We ran LAK ΔSCF on r2SCAN geometries on an O atom (neighbours Ga at 1.86 Å (which has 4 O), Ga at 1.87 Å (5 O), Ga at 1.87 Å (5 O)) in amorphous ternary oxide containing gallium and zinc in a mole ratio of 5 to 1 (defect-free quenched configuration #1) (remark: not checked against measurements; a learned potential made the glass) and found that its ΔBE(O 1s) relative to the O mean in the defect-free film is 0.61 eV.

We ran B2GP-PLYP-D3(BJ)//ωB97X-D3(BJ) on gaseous RuF3(NH2) (name: amidotrifluororuthenium) (remark: not checked against measurements) and found that its vertical electron detachment energy of the anion is 3.73 eV.

When S substituting for one Si atom at a depth of 1.5 Å in Si-terminated IrSi(011) (axis convention b < a < c, S relaxes away from the substitutional site) is calculated with BEEF-vdW on rescaled rev-vdW-DF2 geometries (remark: the same calculation in rev-vdW-DF2 missed its lab check on pure metals; reference state: a whole plane shifted sideways, so it may depend on the slab's size), the segregation energy relative to the equivalent site 4.5 Å below the surface (negative if this site is favored) is -0.51 eV.

We ran RPBE//r2SCAN+rVV10 on the etch step *PtCl3 + *Cl → PtCl4(g) (the Pt is an adatom, and takes Cl from the terrace) on (111) surface of platinum carrying 5.6 Cl per nm² on the terrace (1.07 nm^2 surface supercell) (remark: not checked against measurements; a higher saddle may lie on the way; its electronic state is in doubt) and found that its kinetic barrier is 0.66 eV and its reverse activation energy from the adsorbed products is 0.24 eV.

We ran ωB97M-V//ωB97X-D3(BJ) on the gas-phase dissociative ionization e⁻ + n-C4H10 → nBu⁺ (rearranged) + H + 2 e⁻ (parent molecule: butane) and found that its thermodynamic threshold energy at 0 K is 11.23 eV.

When H<sub>2</sub>S on the pristine trigonal α-quartz SiO<sub>2</sub> (0001) surface closed by siloxane bridges (associative (non-dissociative) adsorption at 0.70 nm⁻²) is calculated with r2SCAN+rVV10 (remark: not checked against measurements), the E<sub>ad</sub> (negative values indicate attraction to the surface) is -0.18 eV.

When gaseous SeF2⁻ (doublet, anion of: selenium difluoride) is calculated with ωB97X-D3(BJ), the selenium–fluorine distance (centre to ligand) is 1.951 angstrom and the fluorine–selenium–fluorine angle is 180 deg.

When tetragonal (P42/nmc) HfO2 with Ba on 3.12% of the cation sites and compensating vacancies on 1.56% of the O sites (clamped to the polar phase's (111) plane at -1% biaxial strain, in its own lowest orientation, one quasi-random Hf31BaO63 cell) is calculated with LDA (remark: the same calculation in r2SCAN+rVV10 missed its lab check; the tetragonal cell is distorted, and is tetragonal only on average), the total energy difference with respect to the Pca2_1 ferroelectric film is 37.4 meV per formula unit.

We ran scalar-relativistic r2SCAN on an isolated pair of neutral He and In atoms (lowest electronic state found, spin-unrestricted) and found that its N<sub>α</sub> − N<sub>β</sub> at R = 2.2 Å is 1, its N<sub>α</sub> − N<sub>β</sub> at R = 2.4 Å is 1, its N<sub>α</sub> − N<sub>β</sub> at R = 2.6 Å is 1 and its N<sub>α</sub> − N<sub>β</sub> at R = 2.8 Å is 1.

When the Ru(0001)/w-AlN(0001)/Ru(0001) junction in short circuit (12 cation planes thick, hcp Ru strained to fit the film, abrupt single-domain model) is calculated with r2SCAN+rVV10 (remark: not checked against measurements; sensitive to the k-mesh), the electric flux density D at mid-thickness of the film is 135.6 μC/cm2.

When HfNiAl (P-62m) (r2SCAN structure) is calculated with HSE, the mean Fermi velocity v<sub>F</sub> is 5.81 ×10⁵ m/s.

When the etch step *In + *PH + HF(g) + NH3(g) → *In-F + *PH-H + NH3(g) (HF splitting its H-F bond over In and PH, with NH3 as the proton's relay) on InP(100)-(2×2), ending in P dimers with one H each (1.39 nm^2 surface supercell) is calculated with transition-state theory on r2SCAN+rVV10 (remark: not checked against measurements), the log10 of the first-order rate constant in s⁻¹ for reaction of the adsorbed reactant at 25 °C is 1.0, the log10 of the first-order rate constant in s⁻¹ for reaction of the adsorbed reactant at 250 °C is 5.8 and the log10 of the first-order rate constant in s⁻¹ for reaction of the adsorbed reactant at 600 °C is 8.4.

We ran HSE06 on r2SCAN+rVV10 geometries on La-doped ferroelectric ZrO<sub>2</sub> (Pca21, 6.25% cation substitution, 1.56% of O sites vacant for charge compensation) with dopants filling adjacent (001) cation planes one after another (unclamped Zr<sub>30</sub>La<sub>2</sub>O<sub>63</sub> supercell, homogeneous polarization inversion via centrosymmetric Pbcm, O shifting across the cation planes) (remark: not checked against measurements) and found that its energy barrier to polarisation reversal, ΔE<sub>b</sub> is 138.1 meV per formula unit.

When a Zn atom (bonded to 5 O; 3.19 Å from the defect) at interstitial H (charge -1; as H on metal; nearest metals Ga at 1.6 Å, Zn at 1.9 Å, Ga at 2.5 Å, Zn at 3.2 Å and Zn at 3.5 Å) in amorphous In-Ga-Zn oxide (In:Ga:Zn = 1:3:6) is calculated with LAK on r2SCAN geometries (remark: such values missed their lab check; a learned potential made the glass; usually not the lowest form at this charge), the zinc-67 quadrupolar coupling C_Q is -15.8 MHz.

When the point defect Ga<sub>Ti</sub> in rutile (titanium(IV) oxide) is calculated with DD-RSH-CAM (remark: this method missed its lab check on levels), the ZPL of the conduction-band-to-defect transition (initial charge state 0) is 3.16 eV, the lattice relaxation energy for electron capture by the 0 charge state is 1.54 eV, the average phonon energy for electron capture in charge state 0 is 57 meV, the S (Huang–Rhys, lower bound) for e⁻ capture at q = 0 is 27.0, the classical energy barrier to non-radiative electron capture by the defect in charge state 0 is 0.42 eV and the peak photon energy emitted if electron capture by the 0 charge state is radiative is 1.62 eV.

When gaseous WBr (name: tungsten monobromide) is calculated with PBE0-D3(BJ)//ωB97X-D3(BJ) (remark: not checked against measurements; includes a large, rough spin-orbit shift; a ground state's spin is unsure), the EA (adiabatic) is 1.40 eV and the vertical electron detachment energy of the anion is 1.47 eV.

When the reaction Ru(tmm)(CO)3 → Ru(CO)3* + tmm* (Ru(tmm)(CO)3 = tricarbonyl(trimethylenemethane)ruthenium) on bare W(110) surface (simulation cell cross-section 1.13 nm²) is calculated with rev-vdW-DF2//r2SCAN+rVV10 (remark: r2SCAN+rVV10 missed its lab check on barriers; a higher saddle may lie on the way), the energy of the transition state with respect to the separated reactants is -4.34 eV.

When a Zn atom (bonded to 5 O; 3.85 Å from the defect) at an O vacancy (charge +2; the missing O was bonded to 3 In and 2 Zn; nearest metals In at 2.5 Å, In at 2.5 Å, Zn at 2.5 Å, In at 2.6 Å and Zn at 2.7 Å) in amorphous ternary oxide containing indium and zinc in a mole ratio of 1 to 5 is calculated with r²SCAN (remark: such values missed their lab check; a learned potential made the glass), the zinc-67 quadrupolar coupling C_Q is 28.1 MHz and the asymmetry η<sub>Q</sub> of the quadrupole coupling tensor is 0.71.

We ran r2SCAN-D4//PBE0-D3(BJ) on the gas-phase reaction CH3C(NH)NH2 → CH3CN + NH3 (remark: the same calculation in ωB97M-V missed its lab check on main-group barriers) and found that its enthalpy barrier at 298 K for one step is 258.9 kJ mol⁻¹.

We ran r2SCAN+rVV10//rev-vdW-DF2 on SiCl<sub>3</sub>I* dissociation to SiCl<sub>3</sub>* + I* on the CoSi(100) surface exposing both Co and Si (remark: the same calculation in rev-vdW-DF2 missed its lab check; the slab's lower magnetic state isn't used) and found that its activation barrier relative to the adsorbed reactant is 0.18 eV and its saddle-point energy with respect to the gaseous reactant is -0.97 eV.

We ran HSE on F interstitial in amorphous In-Ga-Zn-O (In:Ga:Zn = 2:1:3) (fluoride site at q = -1, bond lengths F–Zn 2.13 Å, F–In 2.36 and 2.45 Å, Fermi level at the CBM, relative to ½F<sub>2</sub>) (remark: a learned potential made the glass; not checked against measurements; one site in one model) and found that its defect formation energy E^f[X^q] for q = -1 is -2.60 eV.

When Ru(cyclo[C(C(CH3)2)CHCHC(CH3)CHCH])(chd) adsorbed on Ru(10-11) (chd: 1,3-cyclohexadiene) is calculated with RPBE//rev-vdW-DF2 (remark: the same calculation in rev-vdW-DF2 missed its lab check), the formation energy (reference species: Ru(s), CH<sub>4</sub>(g), H<sub>2</sub>(g)) is 17.94 eV.

When the band of the bend of SiH bonded to two Cl and Ge (the lower in wavenumber of 2 such; one mode per cell) at the reacting site after the step SiH2Cl2(g) → SiHCl2* + H* (at two bonded surface atoms (bare Ge and bare Ge)) on otherwise H-passivated (110) surface of Ge (supercell cross-section 1.4 nm²) is calculated with GGA-PBEsol (remark: the product may have lower forms), the harmonic frequency ω is 695 cm⁻¹.

We ran r2SCAN with a full core hole on an O atom (neighbours Zn at 1.95 Å (which has 6 O), Ga at 1.95 Å (6 O), Zn at 2.00 Å (5 O), In at 2.17 Å (7 O)) in amorphous InGaZnO<sub>4</sub> (pristine, quenched model 7, 1 eV broadening, energies calibrated against the measured ZnO peak) (remark: not checked against measurements; a learned potential made the glass) and found that its O K-edge σ<sub>abs</sub> at peak 1 of 3 is 0.93 Mb, its O K-edge XAS peak cross-section (peak 2 of 3) is 1.03 Mb and its σ<sub>peak</sub> (O K-edge XAS, peak 3 of 3) is 0.35 Mb.

We ran r2SCAN on HSE06 geometries on the point defect Ni<sub>Zn</sub> in wurtzite zinc monoxide (charge +1, spin 3/2, about C3v symmetry, nucleus: Ni with 4 O at 1.86 to 1.87 Å, part of the defect and with the most spin) (remark: not checked against measurements) and found that its NQCC of ⁶¹Ni is -1.00 MHz.

We ran r2SCAN + Landauer transport on the fcc Cu(111) / 45.2 O atoms per nm² / fcc Cu(111) junction (listed from the bottom up, close-packed rows parallel, the two leads aligned) (remark: this method missed its lab check on sharp joins of pure metals; an idealized interface; a lower structure may exist) and found that its RA product is 25.1 fΩ m², its mean probability of electron backscattering at the interface is 96.6 % and its ballistic Landauer conductance per unit area is 0.03847 ×10¹⁵ S/m².

We ran r²SCAN on interfacial Pd in the Cu(111)/N-TiN(111) coincidence interface (N-terminated TiN) (minimum-energy site, areal solute density 1/0.66 nm⁻², commensurate 4:3 surface cells, θ = 30°, ε(TiN) = -2.4%, -2.4%) (remark: an idealized interface, with no sites tried inside the TiN) and found that its shortest Pd-Cu distance from the solute is 2.56 angstrom, its atoms-in-molecules (AIM) charge of the Pd solute atom is -0.41 e, its local magnetic moment of the Pd solute from Hirshfeld analysis is 0.00 μB and its volume of the Voronoi polyhedron around the Pd solute is 12.1 Å^3.

When a free-standing (001) film of 6 cation layers cut from polar orthorhombic (Pca21) HfO2 (polar axis c, with 1 HCl taken up on each face per 26 Å² cell, faces named by its polarization as cut) is calculated with r2SCAN+rVV10 (remark: not checked against measurements; the film left that phase as it relaxed, and what it became depends on the search), the excess normal force per unit width per face along the 5.01 Å cell edge (positive in tension) is -1.68 N/m, the excess stress per surface transverse to the 5.01 Å cell edge (positive values tensile) is -0.32 N/m and the absolute off-diagonal in-plane component of the excess stress tensor per face, with one axis along the 5.01 Å cell edge is 1.68 N/m.

We ran PBEsol ΔSCF on r2SCAN geometries on the point defect Cu<sub>i</sub> in 4H-carborundum (P6<sub>3</sub>mc) (4H polytype, charge +1, atom: Si with 4 C at 1.85 to 1.99 Å and 1 Cu at 2.30 Å, 2.3 Å from the defect) (remark: such values missed their lab check; the frozen core may make Si's shifts 10 to 20% too large) and found that its ΔE<sub>B</sub>(Si 2p) relative to the same site in the perfect lattice is 0.67 eV and its Si 2p BE shift referenced to the mean over Si sites in the pristine host is 0.65 eV.

We ran r2SCAN+rVV10 on a free-standing (001) film of 6 cation layers cut from polar orthorhombic (Pca21) HfO2 (polar axis c, 1×2 cell, with 2 × (OH⁻ added on the positive face and H⁺ added on the negative face), doped with 2 Nd for Hf and 1 O vacancy per 52 Å² cell, dopants in the middle layers) (remark: not checked against measurements; the doped film is only metastable) and found that its average effective coordination number (ECN) of neodymium atoms is 6.0, its mean Nd–ligand bond length is 2.338 angstrom, its average Bader charge of Nd is 2.13 e, its shortest interatomic distance d(Nd–Nd) is 3.50 angstrom, its min. V_O–Nd spacing is 1.83 angstrom and its average change in host bond vectors far from the dopant sites is 0.15 angstrom.

When Si–N bond cleavage by aqueous HF<sub>2</sub>⁻ in the silicon nitride cluster model Si(OH)F<sub>2</sub>-NHSiH<sub>3</sub> (with 3 extra explicit water molecules and 1 M etchant, via an associative route) is calculated with ωB97M-V/SMD//B3LYP-D4 (remark: this method missed its lab check; no saddle was found, so a constrained structure stands in for it), the relative electronic energy of TS3 (Si-N scission, separated reactants set to zero) is -59.1 kJ mol⁻¹.

When the (F<sub>O</sub>–Vac<sub>O</sub>) defect complex in periclase (magnesium monoxide) (at the global minimum of its migration energy profile) is calculated with r²SCAN (remark: a rival form or path lies close; a doubtful electronic state; not checked against measurements), the relaxation volume in charge state +1 with the Fermi level at the valence band maximum is 4.4 Å^3 and the relaxation volume of the defect with charge +1, electron chemical potential at the CBM is 14.2 Å^3.